Calculated properties

Within LAK on r²SCAN geometries, I-doped InGaZnO4 (R3m, 1.56% of O sites, 7.7×10²⁰ cm⁻³) (crystal with Ga and Zn in separate layers, periodic array of neutral dopants, site beside 1 Ga and 3 Zn, at the undoped r2SCAN lattice, no spin-orbit coupling) (remark: not checked against measurements) is found to have a Fermi level relative to the conduction band minimum of the undoped host at the same electron concentration with a jellium background of 0.973 eV.